Calculations on the gas-phase dissociative ionization e⁻ + TaCl4(Me-amd) → TaCl4 + Me-amd⁺ (rearranged) + 2 e⁻ (Me-amd: N,N'-dimethylacetamidinato) with B2GP-PLYP-D3(BJ)//ωB97X-D3(BJ) (remark: not checked against measurements) yield a thermochemical threshold energy at 0 K of 12.52 eV.
Calculations on the gas-phase dissociative electron attachment e⁻ + Sn(OH)(iPr-amd) → Sn(OH) + iPr-amd⁻ (iPr-amd: N,N'-diisopropylacetamidinato) with r2SCAN-D4//ωB97X-D3(BJ) (remark: not checked against measurements) yield a thermochemical threshold energy at 0 K of 1.66 eV.
Calculations on the gas-phase dissociative ionization e⁻ + WCl5(py) → WCl4(py)⁺ + Cl + 2 e⁻ (py: pyridine) with r2SCAN-D4//ωB97X-D3(BJ) (remark: not checked against measurements) yield a thermochemical threshold energy at 0 K of 10.06 eV.
With PBE0-D3(BJ)//ωB97X-D3(BJ), we obtain for the gas-phase dissociative electron attachment e⁻ + Y(NMe2)2(OH) → Y(NMe2)(OH) + NMe2⁻ (remark: not checked against measurements) a thermochemical threshold energy at 0 K of 2.95 eV.
With r2SCAN-D4//ωB97X-D3(BJ), we obtain for the gas-phase dissociative electron attachment e⁻ + TeH(NHtBu) → TeH⁻ + NHtBu (remark: not checked against measurements) a thermochemical threshold energy at 0 K of -0.24 eV.
Calculations on the Mg(NiPr2)⁻ + H dissociation channel of electron attachment to an isolated MgH(NiPr2) molecule with r2SCAN-D4//ωB97X-D3(BJ) (remark: not checked against measurements) yield a thermochemical threshold energy at 0 K of 2.01 eV.
Calculations on e + Pt(O2CH)2 → O2CH + Pt(O2CH)+ + 2e (dissociative ionization, gas phase) with CCSD(T)//ωB97X-D3(BJ) (remark: not checked against measurements) yield a thermochemical threshold energy at 0 K of 13.38 eV.
Calculations on gas-phase electron-attachment dissociation of GaCl2[N(SiMe3)2] into GaCl2 + [N(SiMe3)2]⁻ (hmds: bis(trimethylsilyl)amido) with ωB97M-V//ωB97X-D3(BJ) (remark: not checked against measurements) yield a thermochemical threshold energy at 0 K of 1.34 eV.
With ωB97M-V//ωB97X-D3(BJ), we obtain for the gas-phase dissociative ionization e⁻ + SbCl3(SMe2) → SbCl3 + Me2S⁺ + 2 e⁻ (remark: not checked against measurements) a thermochemical threshold energy at 0 K of 8.97 eV.
Calculations on the gas-phase dissociative electron attachment e⁻ + V(O)Et3 → VEt3 + O⁻ with PBE0-D3(BJ)//ωB97X-D3(BJ) (remark: not checked against measurements) yield a thermochemical threshold energy at 0 K of 4.89 eV.
With B2GP-PLYP-D3(BJ)//ωB97X-D3(BJ), we obtain for the gas-phase dissociative electron attachment e⁻ + As(NEtMe)2(OH) → As(NEtMe)(OH) + NEtMe⁻ (remark: not checked against measurements) a thermochemical threshold energy at 0 K of 1.99 eV.
Calculations on the gas-phase ion-pair formation e⁻ + ZnMe(NC4H8) → Zn(NC4H8)⁺ + CH3⁻ + e⁻ (ligand: pyrrolidino) with CCSD(T)//ωB97X-D3(BJ) (remark: not checked against measurements) yield a thermochemical threshold energy at 0 K of 10.40 eV.
Calculations on the gas-phase dissociative ionization e⁻ + MnCp(CO)2(PH3) → MnCp(CO)2 + PH3⁺ + 2 e⁻ with ωB97M-V//ωB97X-D3(BJ) (remark: not checked against measurements; the double hybrid and the other functionals disagree; a ground state's spin is unsure) yield a thermochemical threshold energy at 0 K of 11.20 eV.
With B2GP-PLYP-D3(BJ)//ωB97X-D3(BJ), we obtain for the gas-phase dissociative electron attachment e⁻ + LaCl3(thf) → LaCl3⁻ + THF (thf: tetrahydrofuran) (remark: not checked against measurements) a thermochemical threshold energy at 0 K of 0.03 eV.
With CCSD(T)//ωB97X-D3(BJ), we obtain for the gas-phase ion-pair formation e⁻ + Sn(NMe2)2 → Sn(NMe2)⁻ + NMe2⁺ (rearranged) + e⁻ (remark: not checked against measurements) a thermochemical threshold energy at 0 K of 7.69 eV.
With B2GP-PLYP-D3(BJ)//ωB97X-D3(BJ), we obtain for the gas-phase dissociative electron attachment e⁻ + SbMe2Ph → SbMe2⁻ + Ph (remark: not checked against measurements) a thermochemical threshold energy at 0 K of 2.23 eV.